First-principles data

With r2SCAN-D4//ωB97X-D3(BJ), we obtain for gaseous FeOCl2 (name: dichlorooxoiron) an electronic energy difference (triplet minus quintet) of 0.11 eV. With r2SCAN-D4//ωB97X-D3(BJ), we obtain for gaseous CoCl2(OMe2)⁺ (quintet, cation of: dichloro(dimethyl ether)cobalt) (remark: the triplet is spin-contaminated, so the true gap may differ much) an electronic energy difference (triplet minus quintet) of 1.09 eV. With PBE0-D3(BJ)//ωB97X-D3(BJ), we obtain for gaseous FeBr2(CO)2 (name: dibromodicarbonyliron) an electronic energy difference (triplet minus quintet) of 0.37 eV. Calculations on gaseous RuOCl⁻ (quintet, anion of: chlorooxoruthenium) with B2GP-PLYP-D3(BJ)//ωB97X-D3(BJ) yield an electronic energy difference (triplet minus quintet) of 0.36 eV. Calculations on gaseous RuMe⁺ (quintet, cation of: methylruthenium) with r2SCAN-D4//ωB97X-D3(BJ) (remark: a ground state's spin is unsure) yield an electronic energy difference (triplet minus quintet) of 0.37 eV. Calculations on gaseous OsBr3⁻ (quintet, anion of: osmium tribromide) with B2GP-PLYP-D3(BJ)//ωB97X-D3(BJ) yield an electronic energy difference (triplet minus quintet) of 0.51 eV. With B2GP-PLYP-D3(BJ)//ωB97X-D3(BJ), we obtain for gaseous CoCl2(PH3)⁺ (quintet, cation of: dichloro(phosphine)cobalt) (remark: a ground state's spin is unsure) an electronic energy difference (triplet minus quintet) of 0.17 eV. Calculations on gaseous TaI (name: tantalum monoiodide) with B2GP-PLYP-D3(BJ)//ωB97X-D3(BJ) (remark: a ground state's spin is unsure) yield an electronic energy difference (triplet minus quintet) of 0.01 eV. Calculations on gaseous RuOI⁻ (quintet, anion of: iodooxoruthenium) with B2GP-PLYP-D3(BJ)//ωB97X-D3(BJ) yield an electronic energy difference (triplet minus quintet) of 0.35 eV. With ωB97M-V//ωB97X-D3(BJ), we obtain for gaseous MoCl2(NMe2)⁻ (quintet, anion of: dichloro(dimethylamido)molybdenum) an electronic energy difference (triplet minus quintet) of 0.37 eV. Calculations on gaseous IrS⁺ (quintet, cation of: iridium monosulfide) with B2GP-PLYP-D3(BJ)//ωB97X-D3(BJ) (remark: the triplet is spin-contaminated, so the true gap may differ much) yield an electronic energy difference (triplet minus quintet) of 0.49 eV. Calculations on gaseous FeO(OH)2 (name: dihydroxooxoiron) with B2GP-PLYP-D3(BJ)//ωB97X-D3(BJ) (remark: spin-contaminated) yield an electronic energy difference (triplet minus quintet) of 0.33 eV. With PBE0-D3(BJ)//ωB97X-D3(BJ), we obtain for gaseous MoF(OH) (name: fluoro(hydroxo)molybdenum) an electronic energy difference (triplet minus quintet) of 0.75 eV. With r2SCAN-D4//ωB97X-D3(BJ), we obtain for gaseous RuF2Cl⁺ (quintet, cation of: chlorodifluororuthenium) (remark: a ground state's spin is unsure) an electronic energy difference (triplet minus quintet) of 0.19 eV. With ωB97M-V//ωB97X-D3(BJ), we obtain for gaseous Nb(NMe2) (name: (dimethylamido)niobium) (remark: the triplet is spin-contaminated, so the true gap may differ much) an electronic energy difference (triplet minus quintet) of 0.41 eV. With r2SCAN-D4//ωB97X-D3(BJ), we obtain for gaseous Nb(NEt2) (name: (diethylamido)niobium) (remark: the triplet is spin-contaminated, so the true gap may differ much) an electronic energy difference (triplet minus quintet) of 0.49 eV. Calculations on gaseous MoF3⁻ (quintet, anion of: molybdenum trifluoride) with B2GP-PLYP-D3(BJ)//ωB97X-D3(BJ) (remark: a ground state's spin is unsure) yield an electronic energy difference (triplet minus quintet) of 0.10 eV. With r2SCAN-D4//ωB97X-D3(BJ), we obtain for gaseous Ru(OAc)⁻ (quintet, anion of: (acetato)ruthenium) (remark: the triplet is spin-contaminated, so the true gap may differ much) an electronic energy difference (triplet minus quintet) of 0.45 eV. Calculations on gaseous WCp⁺ (quintet, cation of: (cyclopentadienyl)tungsten) with ωB97M-V//ωB97X-D3(BJ) (remark: a ground state's spin is unsure; the ion may have a lower form) yield an electronic energy difference (triplet minus quintet) of 0.01 eV. With PBE0-D3(BJ)//ωB97X-D3(BJ), we obtain for gaseous V(OH) (name: hydroxovanadium) (remark: the triplet is spin-contaminated, so the true gap may differ much) an electronic energy difference (triplet minus quintet) of 0.73 eV. With r2SCAN-D4//ωB97X-D3(BJ), we obtain for gaseous CoBr3 (name: cobalt tribromide) (remark: the triplet is spin-contaminated, so the true gap may differ much) an electronic energy difference (triplet minus quintet) of 0.98 eV. With B2GP-PLYP-D3(BJ)//ωB97X-D3(BJ), we obtain for gaseous CoCl2(NCMe)⁺ (quintet, cation of: (acetonitrile)dichlorocobalt) (remark: the triplet is spin-contaminated, so the true gap may differ much) an electronic energy difference (triplet minus quintet) of 0.48 eV. Calculations on gaseous MnMe(CO)2 (name: dicarbonyl(methyl)manganese) with ωB97M-V//ωB97X-D3(BJ) (remark: the triplet is spin-contaminated, so the true gap may differ much) yield an electronic energy difference (triplet minus quintet) of 0.57 eV. With ωB97M-V//ωB97X-D3(BJ), we obtain for gaseous CoF(NH2)⁺ (quintet, cation of: amidofluorocobalt) (remark: the triplet is spin-contaminated, so the true gap may differ much; a ground state's spin is unsure) an electronic energy difference (triplet minus quintet) of 0.01 eV.